First-principles data

[ωB97M-V/SMD//B3LYP-D4 with no outer waters] aqueous [Mn(C4H4O6)(H2O)4]⁺, octahedral, quintet, ligand bound by 1 alcohol O and 1 carboxyl O, protonated at alcohol O and carboxyl O; ligand, in any protonation state: L-tartrate: intrinsic atomic orbital (IAO) charge of the Mn atom = 1.67 e, q_IAO(L-tartrate) = -1.11 e, mean IAO partial charge on the H₂O ligands = 0.11 e, IAO partial charge of the most positively charged hydrogen atom = 0.450 e, Mn spin population = 3.88